Calculated properties

| Crystal | Symmetry | Case | Theory | Remark | Result |
|---|---|---|---|---|---|
| Re single atom on defective free-standing 1H-MoS2 monolayer with a four-atom vacancy (1 Mo + 3 neighbouring S) cut from the upper side | - | - | RPBE on r²SCAN+rVV10 geometries | the same calculation in r2SCAN+rVV10 missed its lab check | energy change from an adatom on the pristine sheet to the most stable site -6.54 eV |
| TiN | Fm-3m, cubic | V_Ti–He complex, He coordination: 6 N, includes vacancy creation, reference states: gaseous He, pure element for removed Ti | DFT (r2SCAN) | not checked against measurements | solution energy E_sol excluding zero-point energy 4.15 eV; heat of solution with zero-point correction 4.26 eV |
| (0001)-oriented AlN whose top aluminum layer is 75% NH2-capped and 25% NH3-capped | - | etch step *Al + *NH2 + HI(g) → *Al-I + NH3(g) (HI turning NH2 into NH3), cell area 1.00 nm² | transition-state theory on r²SCAN+rVV10 | not checked against measurements; a higher saddle may lie on the way; the polar slab has an unscreened field; the products lie above the transition state; the saddle covers only a later part of the step; the saddle may be that of another motion | log₁₀ of the barrier-crossing rate (s⁻¹ per free site) from the gas phase at 25 °C and 1 Torr -0.5; log₁₀ of the barrier-crossing rate (s⁻¹ per free site) from the gas phase at 250 °C and 1 Torr 0.6; log₁₀ of the barrier-crossing rate (s⁻¹ per free site) from the gas phase at 600 °C and 1 Torr 1.2; decadic logarithm of the rate coefficient in s⁻¹ for passage over the barrier from the path's initial configuration at 25 °C 6.7; decadic logarithm of the rate coefficient in s⁻¹ for passage over the barrier from the path's initial configuration at 250 °C 9.4 |
| monoclinic ZrO2 | - | C interstitial defect (C_i), charge -1, spin 1/2, about C1 symmetry, nucleus: O with 4 Zr at 2.13 to 2.34 Å, 2.62 Å from the atom with the most spin | PBEsol on HSE06 geometries | this charge is never the stable one | isotropic ¹⁷O hyperfine constant A_iso -3.49 MHz; anisotropic ¹⁷O hyperfine coupling constant b (A∥ = a + 2b) -3.14 MHz; CQ(¹⁷O) -0.61 MHz; Voronoi spin population of the atom 0.022 electrons |
| Pd2B | Pnnm, orthorhombic | geometry optimized at the r²SCAN level, axis convention c < a < b | r²SCAN with spin–orbit coupling + Boltzmann transport with a constant relaxation time | the same calculation in r2SCAN missed its lab check on Hall coefficients for a constant mean free path; so anisotropic that a polycrystal's value can lie far from the mean | initial slope dρ_H/dB of the ordinary Hall resistivity for B ∥ a at 295 K (negative if electron-like) 1.79 ×10⁻¹⁰ m³/C; ordinary Hall coefficient for B ∥ b and ωcτ ≪ 1 at 295 K (RH < 0 for electrons) -0.143 ×10⁻¹⁰ m³/C; low-field ordinary Hall coeff. (295 K, B ∥ c, n-type negative) 1.12 ×10⁻¹⁰ m³/C; ordinary Hall effect (OHE) coefficient averaged over orientations at 295 K (weak field, negative for electrons) 0.922 ×10⁻¹⁰ m³/C |
| W | Im-3m, cubic | migration of the N interstitial | RPBE on rescaled r²SCAN geometries | the same calculation in r2SCAN missed its lab check on diffusivities | migration barrier for 3D diffusion without ZPE correction 0.72 eV; activation energy for three-dimensional migration including r2SCAN zero-point energy 0.70 eV |
| Al(N(CH3)2)(acac) adsorbed on Al-terminated RuAl(100) | - | acac: acetylacetonate | optB88-vdW//rev-vdW-DF2 | the same calculation in rev-vdW-DF2 missed its lab check | energy of formation from Al(s), CH4(g), H2O(g), NH3(g) and H2(g) 2.02 eV |
| zero-bias junction of w-Al0.75Y0.25N(0001) with Nb-terminated NbN(111) on both sides | - | 8 cation layers thick, ordered alloy with minority cations in zigzag chains, rock-salt NbN strained to match the film, abrupt interfaces, single domain | LDA on r²SCAN+rVV10 geometries | the same calculation in HSE06 missed its lab check; the electrode is strained by up to 7.4%; an electrode reconstructed | n-type Schottky barrier with polarisation pointing away from the interface 0.70 eV; Φn (P pointing toward the interface) 0.97 eV; Φp (P pointing away from the interface) 2.08 eV; φBp at the interface where P points from the film into the electrode 1.81 eV |
| gas-phase reaction [Sr(NH2)2]2 → 2 Sr(NH2)2 | - | - | a collision-limit estimate on ωB97M-V//PBE0-D3(BJ) | not checked against measurements | log10 of the upper-bound first-order rate constant (s⁻¹) in the high-pressure limit at 200 °C -12.8; log10 of the upper-bound first-order rate constant (s⁻¹) in the high-pressure limit at 300 °C -7.3; log10 of the upper-bound first-order rate constant (s⁻¹) in the high-pressure limit at 400 °C -3.5 |
| a-InGaZnO4 obtained at a quenching rate of 3 K ps⁻¹ | - | In atom (bonded to 5 O; 3.61 Å from the defect) at an O vacancy holding one H (charge -1; as H on metal; the missing O was bonded to 2 Ga and 2 Zn; nearest metals Zn at 1.3 Å, Zn at 1.6 Å, Ga at 2.3 Å, In at 2.8 Å and Ga at 3.2 Å) | DFT (r2SCAN) | not checked against measurements; a learned potential made the glass; it may ionize in a larger cell; metals trap two of the electrons, and in HSE06 such forms are almost never as stable as charge +1; without the cell's charged background, about 0.2 eV higher per unit of positive charge; with the core hole its sign may differ | ΔEB(In 1s, initial state) with respect to the pristine-film In average 0.26 eV; initial-state ΔBE(In 1s) vs. the same atom without the defect -0.02 eV |
| free-standing brookite TiO2 nanosheet with (001) faces and 6 cation layers | - | indexed in a 9.2 × 5.4 × 5.1 Å basis, double-sided HF adsorption, 5 per side per 50 Å² cell | r²SCAN on r²SCAN+rVV10 geometries | not checked against measurements; these methods wrongly put other TiO2 phases below rutile | formation energy from bulk rutile (P42/mnm) and free HF molecules at 0 K -329.3 meV per cation; bulk energy difference ΔE (parent crystal minus P42/mnm rutile) -28.7 meV per cation |
| ruthenium adatom on the (10-11) face of hcp ruthenium | - | in a larger cell of 144 sites, ideal cut, lowest-energy termination | RPBE | the same calculation in r2SCAN missed its lab check | barrier height for migration along the [010] direction 0.96 eV; migration energy Em for motion across [010] 0.96 eV |
| gas-phase reaction AsI3 + H2O → AsI2(OH) + HI | - | - | transition-state theory on ωB97M(2)//PBE0-D3(BJ) | not checked against measurements; the barrier from the reactants' complex may be much higher | log10 of the reaction frequency per molecule (s⁻¹) in 100 Pa of co-reactant at 200 °C -5.7; log10 of the reaction frequency per molecule (s⁻¹) in 100 Pa of co-reactant at 300 °C -4.2; log10 of the reaction frequency per molecule (s⁻¹) in 100 Pa of co-reactant at 400 °C -3.1 |
| Si3Ge (P-4m2) containing 1.5×10²¹ In atoms/cm³ in place of 4.17% of the Si atoms | - | ordered alloy, periodic array of neutral dopants, site beside 2 Si and 2 Ge, at the undoped r2SCAN lattice, site symmetry mm2, no spin-orbit coupling | DFT (r2SCAN) | not checked against measurements; another form is close in energy, and other methods may prefer it | Fermi level penetration into the valence band (rigid bands of the pure host, same hole density) 0.430 eV; N(EF) of the undoped host with rigid bands at the same hole concentration 5.9e+21 per eV per cm³ |
| antiparallel-stacked SnS2 bilayer in the AbC AcB configuration | - | under a normal load of 8 GPa, stacking sequence read from the bottom, uppercase = anion | r²SCAN+rVV10 | not checked against measurements | VBM relative to the vacuum level above (at 0.38 of the way from Γ to K) -6.708 eV; fraction of the VBM probability density in layer 1 from the bottom 51 %; fraction of the VBM probability density in layer 2 from the bottom 49 %; E_CBM at M w.r.t. the vacuum above the top surface -5.177 eV; wavefunction weight on layer 1 from the bottom at the conduction band edge Ec 24 %; wavefunction weight on layer 2 from the bottom at the conduction band edge Ec 76 % |
| WC | P-6m2, hexagonal | suspended 1.21 nm diameter [2-1-10]-oriented nanowire, 32-atom W16C16 repeat unit | DFT (r2SCAN) | - | N_broken/N_bulk for bonds no longer than 2.64 Å in the ideal cut 18 %; proportion of under-coordinated atoms in the unrelaxed, as-cut geometry 53 % |
| amorphous In-Ga-Zn oxide (In:Ga:Zn = 1:3:6) | - | In atom (neighbours O at 2.07, 2.10, 2.21, 2.21 and 2.21 Å; nearest metal Ga at 3.01 Å; 4.43 Å from the defect) at an O vacancy (charge +1; the missing O was bonded to 1 Ga and 3 Zn; nearest metals Zn at 1.7 Å, Zn at 1.7 Å, Zn at 2.5 Å, Ga at 2.8 Å and Zn at 3.1 Å) | HSE06 on r²SCAN geometries | a learned potential made the glass; this form is never the stable one in HSE06 | spin-up minus spin-down s-electron count in the atomic PAW sphere 0.001 electrons; atomic p spin population (PAW sphere) 0.000 electrons; nd↑ − nd↓ in the atom's PAW sphere 0.000 electrons |
| interstitial Co atom in amorphous hydrogenated silicon nitride, a-SiN:H, containing 20 at.% H | - | average of the lowest-energy sites of the cells | r²SCAN+rVV10 on r²SCAN geometries | not checked against measurements; the glass is a bond-switching model; the guest binds to a flaw of the glass in some cells; charge or spin leaves the guest in some cells; an electronic state is unsure; inside a band | trap level Et − Ev (2+/3+) -0.62 eV |
| Pca2₁ Hf0.5Zr0.5O2 with La on 3.12% and Ta on 3.12% of the cation sites | - | fully relaxed, single Hf15Zr15LaTaO64 SQS | DFT (PBEsol) | not checked against measurements | cell parameter a 5.255 Å; b-axis lattice parameter 5.052 Å; lattice parameter c 5.073 Å |
| amorphous In-Ga-O with In:Ga = 2:1 | - | In atom (neighbours O at 2.15, 2.16, 2.19, 2.20 and 2.32 Å; nearest metal In at 3.09 Å; 2.14 Å from the defect) with the most spin in its sphere at an O vacancy (charge +1; the missing O was bonded to 4 In; nearest metals In at 2.1 Å, In at 2.2 Å, In at 2.3 Å, In at 2.7 Å and Ga at 3.6 Å) | HSE06 on r²SCAN geometries | not checked against measurements; a learned potential made the glass; this method's Ga and In couplings were 30 to 70% too small in two measured radicals; the isotropic part lacks core polarization; this form is never the stable one in HSE06 | ¹¹⁵In isotropic hyperfine coupling constant 2049 MHz; weakest principal hyperfine coupling to the indium-115 nucleus 1975 MHz; ¹¹⁵In hyperfine coupling tensor principal component (intermediate in magnitude) 1978 MHz; ¹¹⁵In A-tensor principal value (largest by absolute value) 2193 MHz |
| protolytic elimination of HCl from WCl6 + N2H4 to form W(NH2NH)Cl5 in the gas phase | - | - | ωB97M-V//ωB97X-D3(BJ) | this method missed its lab check on activation energies | enthalpy of the singlet transition state relative to the separated reactants at 298 K 44.3 kJ/mol |
| reactant complex of the gas-phase reaction Ru(C2H5)Cp(CO)2 + Si(OH)(CH3)(OSiH3)2 → Ru(OSi(CH3)(OSiH3)2)Cp(CO)2 + C2H6 | - | singlet; second reactant: a molecular model of a silanol beside a methyl; surface modeled: a low-k organosilicate | ωB97X-D3(BJ) | - | scissile Ru–C bond distance 2.14 Å; Ru-C Mayer bond order (bond broken by the reaction) 0.90; scissile H–O bond distance 0.97 Å; H-O Mayer bond order (bond broken by the reaction) 0.87; Ru-O internuclear distance for the bond formed in going from reactants to products 3.87 Å; Mayer bond order (MBO) of the Ru–O bond created during the reaction 0.00 |
| Ir | Fm-3m, cubic | cleavage fracture on (310) planes, cleaved between atomic layers spaced 0.61 Å apart | DFT (r2SCAN) | - | unrelaxed separation energy at an opening displacement of 0.15 Å 0.217 J m-2; unrelaxed separation energy at an opening displacement of 0.3 Å 0.717 J m-2; unrelaxed separation energy at an opening displacement of 0.45 Å 1.342 J m-2; unrelaxed separation energy at an opening displacement of 0.51 Å 1.603 J m-2; unrelaxed separation energy at an opening displacement of 0.6 Å 1.992 J m-2; unrelaxed separation energy at an opening displacement of 0.8 Å 2.818 J m-2 |
| NiSi | Pnma, orthorhombic | Fe substituting for Si (Fe_Si) | DFT (r2SCAN) | not checked against measurements | heat of solution of iron (references: bulk Fe and bulk Si) 1.54 eV |